We ran PBEsol ΔSCF on r²SCAN+rVV10 geometries on a surface Hf atom (bonded to 3 O and 3 F, and to O of the adsorbate; 2.5 Å below the adsorbate-free surface's top heavy atom) beside reacted acetic acid (split into C2H3O2 (on Hf) and H (on O)) on amorphous HfO$_{2}$ bearing 6.7 fluorine atoms per square nanometer (coverage = 0.84/nm2) (remark: its lab check passed, but had no case like this; one small patch, and a learned potential made the glass; the surface is metastable, as it has a lower form; its calibration, in a metal, may not carry over; other products may be lower; less sure for a transition metal in a compound) and found that its Hf 4f7/2 XPS peak position on a binding-energy scale zeroed at the adsorbate-free surface's vacuum level and calibrated with one measured line is 22.48 eV.